DFT results

rev-vdW-DF2 run on the reaction Ru(dmpd)2* → Ru(CH3C(CH2)CC(CH2)CH3)(dmpd)* + H* on Ru(10-11), dmpd: 2,4-dimethylpentadienyl (remark: the barrier may be far too high, as the path may not begin at the reactant's lowest pose) finished: C-H distance in the transition state (breaking bond) = 1.44 Å, magnitude of the transition state's imaginary frequency (rigid slab) = 193 cm-1, net Bader charge on the adsorbate in the transition state = -0.39 e, zero-point correction to the forward barrier = -0.20 eV
r2SCAN-D4//ωB97X-D3(BJ) run on gas-phase dissociative electron attachment e⁻ + TeH(hmds) → Te(hmds)⁻ + H, hmds: bis(trimethylsilyl)amido (remark: not checked against measurements) finished: thermochemical threshold energy at 0 K = 0.54 eV
PBEsol on rescaled r2SCAN geometries run on RuSi (space group Pm-3m), He trapped at a vacancy of Ru, He next to 8 Si and 6 Ru (remark: not checked against measurements) finished: binding energy of interstitial He to the vacancy (positive if they attract, without zero-point energy) = 4.35 eV, binding energy of interstitial He to the vacancy (positive if they attract, with zero-point energy from r2SCAN) = 4.37 eV
LAK on r2SCAN geometries run on amorphous In-Ga mixed oxide with a molar In-to-Ga ratio of 1:1, O atom (bonded to 2 In and 1 Ga; 2.58 Å from the defect) at an O vacancy with one H 3.4 Å away (charge -1; as H on metal; the missing O was bonded to 3 In and 1 Ga; the metals nearest to the vacant site are In at 1.5 Å, In at 2.0 Å, Ga at 2.2 Å, In at 3.3 Å and Ga at 3.6 Å) (remark: such values missed their lab check; a learned potential made the glass; metals trap two of the electrons, and in HSE06 such forms are almost never as stable as charge +1) finished: quadrupole coupling C_Q of ¹⁷O = 4.01 MHz
harmonic transition-state theory on RPBE//rev-vdW-DF2 run on SiH2I2(ads) → SiH2I(ads) + I(ads) on Si-terminated TaSi2(10-12) at an I precoverage of 6.5 nm⁻², A = 1.53 nm² (remark: the barrier may be far too high, as the path may not begin at the reactant's lowest pose; the layer rearranges into a higher form than its reference, and a lower one may exist; the search may have missed a lower arrangement of the layer; any barrier to entering the layer is left out) finished: log10 of the reaction probability per collision from the gas (300 °C, if the layer doesn't block it) = -37.2
RPBE//rev-vdW-DF2 run on CH3CH(CH2)CH3* on Al/Cu-terminated η2-CuAl(001), Miller indices in the b < c < a setting (remark: the same calculation in rev-vdW-DF2 missed its lab check) finished: formation energy (against CH4(g) and H2(g)) = 2.86 eV
DFT (r2SCAN) run on Al3Os2 (space group I4/mmm), freestanding 0.63-nm-diameter nanowire oriented along the [110] direction, periodic Al6Os4 cell of 10 atoms, current parallel to the wire, at 300 K (remark: not checked against measurements; magnetic here, unlike the bulk, perhaps spuriously; functionals differ widely on its moments; another spin state competes) finished: ballistic conductance (Fermi level shifted by -0.2 eV) = 2.88 G₀, ballistic conductance (Fermi level shifted by -0.1 eV) = 2.99 G₀, ballistic conductance (Fermi level shifted by +0.1 eV) = 3.25 G₀, ballistic conductance (Fermi level shifted by +0.2 eV) = 3.99 G₀
a collision-limit estimate on ωB97M(2)//PBE0-D3(BJ) run on gas-phase reaction RhCp(CO)(NCMe) → RhCp(NCMe) + CO, NCMe: acetonitrile (remark: not checked against measurements) finished: log10 of an upper bound on the high-pressure rate constant in s⁻¹ (300 °C) = -2.1, log10 of an upper bound on the high-pressure rate constant in s⁻¹ (400 °C) = 1.0
DFT (r2SCAN) run on Al-terminated θ-CuAl2(110) / 7 atomic planes of N-terminated rock-salt TaN(111) / Al-terminated θ-CuAl2(110) junction, stack listed bottom to top, 3:7:3 surface unit cells, maximum strain 2.1%, twist between close-packed rows of successive crystals 17° then 17° (remark: this method missed its lab check; an idealized interface; a layer is distorted or partly rebuilt; counted to the lower form of the bare face) finished: work of adhesion (between the lower CuAl2 and the TaN) = 0.91 J/m², work of adhesion (between the TaN and the upper CuAl2) = 0.95 J/m²
PBEsol on r2SCAN+rVV10 geometries run on antipolar Pbca Hf0.5Zr0.5O2 (100) slab in vacuum (6 cation layers), bare slab biaxially strained by -1.5%, Hf and Zr on alternating cation planes, indices based on a 10.0 × 5.2 × 5.1 Å unit cell (remark: not checked against measurements; it may have no barrier to the lower form; only metastable) finished: surface energy (mean of both faces, relative to the equally strained crystal) = 1.93 J/m2, energy relative to the bulk monoclinic (P21/c) phase without strain = 573.1 meV per cation, magnitude of the difference between its faces' vacuum levels = 0.40 eV
r2SCAN+rVV10 run on clean (101)-oriented anatase-type TiO2 surface, surface Ti atom (bonded to 5 O, and to O of the adsorbate; 0.7 Å below the adsorbate-free surface's top heavy atom) beside intact adsorbed SiMe3(OMe), θ = 0.86 nm⁻² finished: shortest bond length Ti-O = 1.83 Å, longest bond length Ti-O = 2.07 Å, bond length Ti-O (to the adsorbate) = 2.27 Å
TASK on r2SCAN geometries run on F-43m BAs containing 5.7×10²⁰ cm⁻³ of C_As defects (1.56% of As sites), periodically repeated neutral dopants, lattice constants fixed at the undoped r2SCAN values, no SOC (remark: not checked against measurements) finished: band velocity relative to the undoped band's (corrected for the array's band folding, at the Fermi surface) = 0.99, spectral weight kept by the unfolded band (at the Fermi surface) = 98 %, share of the band on C (at the Fermi surface) = 1.1 %, share of the band on the replaced atom before doping (at the Fermi surface) = 0.9 %
r2SCAN ΔSCF run on zinc-blende gallium monoarsenide (space group F-43m), boron–vacancy defect pair (B_Ga–V_As), charge +3, atom: As with 1 B at 2.05 Å and 3 Ga at 2.52 to 2.53 Å, 2.1 Å from the defect (remark: such values missed their lab check; one k-point can split like atoms by about 0.3 eV) finished: core-level As 3d binding-energy shift (relative to the perfect crystal) = 0.93 eV, initial-state part of the As 3d shift (relative to the perfect crystal) = 0.93 eV, final-state (screening) part of the As 3d shift (relative to the perfect crystal) = 0.00 eV
RPBE on rescaled rev-vdW-DF2 geometries run on near-surface N migration away from the bulk at stepped Rh(211), weakest-bound N_ads of 7 per cell (9.9 atoms nm⁻²), starting 2.15–4.3 Å below the surface and ending in the first 2.15 Å below it, both at minimum-energy sites, coadsorbates staying on the surface (remark: not checked against measurements; metastable, as a structure with another adatom moved lies lower; a whole plane shifted sideways, so it may depend on the slab's size) finished: overall barrier (without zero-point energy) = 0.79 eV
transition-state theory on r2SCAN+rVV10 run on As2Se3 glass, reaction As-Se + H2 → As-H + H-Se of one molecule with one As-Se bond, for one 2.52 Å As–Se bond selected for low product energy, attacked As coordinated by 3 Se, leaving Se by 2 As, As–Se–As angle 87° (remark: not checked against measurements; a learned potential made the glass; no tunnelling or back reaction) finished: log10 of the prefactor in s⁻¹ (including the zero-point term, 25 °C) = 13.1, log10 of the rate constant in s⁻¹ (once the molecule is beside the bond, 400 °C) = 2.5, log10 of the rate per bond in s⁻¹ (in equilibrium with the gas at 1 bar, 400 °C) = -2.9, log10 of the prefactor in s⁻¹ (including the zero-point term, 400 °C) = 12.1, log10 of the rate constant in s⁻¹ (once the molecule is beside the bond, 900 °C) = 6.2, log10 of the rate per bond in s⁻¹ (in equilibrium with the gas at 1 bar, 900 °C) = 1.3
PBE0-D3(BJ) on r2SCAN+rVV10 geometries run on SrTiO3 glass, reaction Sr-O + NH3 → Sr-NH2 + H-O of one molecule with one Sr-O bond, at a representative 2.5 Å Sr–O bond, with the attacked Sr coordinated by 8 O, and the leaving O by 1 Ti and 3 Sr at 94°, 106° and 114° to that bond (remark: barely checked against measurements; a learned potential made the glass; other bonds change too; probably about 0.2 eV too low, to judge by coupled cluster on molecules; the search is unsure in glasses with a metal) finished: transition-state energy (relative to the free gas and the empty glass) = 1.51 eV, activation barrier (from the molecule's lowest state beside the bond) = 0.74 eV